Calculated properties

Zn4SiGe3N8 (space group P1, #1), -1.2% uniaxial deformation along [010]; GGA-PBE; harmonic average of the effective mass of holes over crystal directions: 1.181 mₑ; ΔE vs. the undeformed cell: 1.005 meV/atom; uniaxial tensile stress (negative in compression): -2.215 GPa
Sr3Si2As4 (space group C2/c, #15); GGA-PBEsol; harmonic average of the effective mass of holes over crystal directions: 0.344 mₑ
Zr2SbAs3S12 (space group Pm, #6); r2SCAN+rVV10 (remark: doubtful); harmonic average of the effective mass of holes over crystal directions: 1.329 mₑ
PbZnTe2 (space group P3m1, #156); PBE+D3; harmonic average of the effective mass of holes over crystal directions: 0.446 mₑ